NbRhP (110) surface [Pnma] by DFT-r2SCAN => surface energy 2.0 J/m²
LaNiAg (111) surface [Cmcm], no spin by DFT-r2SCAN => surface energy 0.9 J/m²
Ti4GaSi7 [I-4m2], (001) surface by DFT-r2SCAN => surface energy 1.8 J/m²
Li₁₃Ni₉O₂₂ (1̄11) surface [P1̄] by DFT-r2SCAN => surface energy 1.1 J/m²
Ti₅Si₄ (111) surface [P4₁2₁2] by DFT-r2SCAN => surface energy 2.2 J/m²
NaLuTi₂O₆ (010) surface [Pmc2₁] by DFT-r2SCAN => surface energy 1.2 J/m²
Ca3Zr2O7 [Cmcm], (011) surface by DFT-r2SCAN (remark: perhaps lowered by a distortion) => surface energy 1.1 J/m²
KGdS2 [R-3m], (10-14) surface by DFT-r2SCAN => surface energy 0.4 J/m²
Pb₁₅BiTe₁₆ (310) surface [Im3̄m] by DFT-r2SCAN => surface energy 0.2 J/m²
HfPd₃ (110) surface [Pm3̄m] by DFT-r2SCAN => surface energy 2.0 J/m²
Mg₂Ir₅B₂As (110) surface [P4/mbm] by DFT-r2SCAN => surface energy 1.1 J/m²
SrZnBi₂ (102) surface [I4/mmm] by r2SCAN+rVV10 => surface energy 0.6 J/m²